* SrS (strontium monosulfide), (001) surface slab, roughly 12 Å in thickness, outermost Sr sites occupied by Ba: PBE0@PBE calculated smallest valence-to-conduction band gap at the same k-point 3.919 eV
* orthorhombic CaTiO3 (space group Pnma), (001) surface, 5.3 Å film: HSE06 calculated smallest valence-to-conduction band gap at the same k-point 4.692 eV; vs measured: bulk CaTiO3 (orthorhombic perovskite, Pnma): smallest direct gap 3.5 eV (Gamma-Gamma, approximate)
* SnSi₂Ge₃ (space group No. 8), (010) surface, H-capped slab of thickness 8.1 Å: PBE calculated smallest valence-to-conduction band gap at the same k-point 1.166 eV
* LaZnSbO (space group No. 129), (100) surface, 6.4-Å-thick slab: PBE calculated smallest valence-to-conduction band gap at the same k-point 0.286 eV